Simulation summary

Au₂GaBC₂ in No. 187; DFT (LDA); DOS within ~0.2 eV of EF: 0.265 states/eV per atom
ordered Mg₀.₂₅Cd₀.₅Zn₀.₂₅S in No. 156; PET-OMat-S (machine-learned potential); lowest optical phonon frequency at Γ (imaginary shown as negative): 37.65 cm^-1
CuCo₂AlO₄ in No. 12; PET-OMAD-S (machine-learned potential); modulus of rigidity (Hill average): 79.95 GPa; Young's modulus (Voigt–Reuss–Hill average): 210.2 GPa; polycrystalline Poisson's ratio ν (Hill average): 0.314; polycrystalline P-wave velocity: 7.148 km s⁻¹; transverse sound velocity vt of the polycrystalline aggregate: 3.720 km s⁻¹; ΘD (elastic): 579.4 K
cubic perovskite potassium trifluoronickelate in No. 221, +1.5% biaxial strain in the (001) plane; MACE-MPA-0 (machine-learned potential) (remark: not the ground state; without LO-TO splitting); top zone-centre optical mode: 416 cm^-1 [experimental value: unstrained KNiF3 (cubic perovskite, Pm-3m): highest zone-centre phonon = 446 cm⁻¹ (infrared-active stretching mode, infrared spectroscopy)]
PtAuSn₂ in No. 164; DFT (PBE) (remark: without LO-TO splitting); top zone-centre optical mode: 165 cm^-1
TiSiO₄ (titanium orthosilicate) in No. 216; DFT (LDA); formation energy per atom: -3.07 eV per atom
Al₃B₅N₈ in No. 25; rev-vdW-DF2; length of lattice vector a: 2.706 Å; b lattice parameter: 6.296 Å; unit cell dimension c: 9.707 Å; ρ: 2.481 g/cm^3; mean nearest-neighbor separation: 1.527 Å; smallest first-neighbour distance of aluminum: 1.696 Å
MoO₃ (molybdic oxide), 2D slab, +0.5% uniaxial strain in its plane, at right angles to a shortest lattice vector; HSE03; calculated E_gap: 2.98 eV
Tl₂LiSbI₆ in No. 225, on the lattice of Cs2LiSbI6; hybrid DFT (HSE06); calculated lowest direct band-gap energy E_dir: 2.723 eV
TiF₂ (titanium(II) fluoride) in No. 225; SevenNet-l3i5 (machine-learned potential); modulus of rigidity (Hill average): 40.51 GPa; Young's modulus (Voigt–Reuss–Hill average): 110.0 GPa; polycrystalline Poisson's ratio ν (Hill average): 0.358; polycrystalline P-wave velocity: 6.690 km s⁻¹; transverse sound velocity vt of the polycrystalline aggregate: 3.150 km s⁻¹; ΘD (elastic): 465.7 K
Pt₃CoGe₂Si₂ in No. 6; PET-OMat-S (machine-learned potential); bulk modulus B: 164 GPa
Sn₂PtS₄Se₂, 2D slab, -1.6% biaxial strain in its plane; HSE06@PBE; ionization potential: 6.66 eV